Sr2(VO)3(SeO3)5 (Pnma) | LAK | formation energy from the elements: -1.89 eV per atom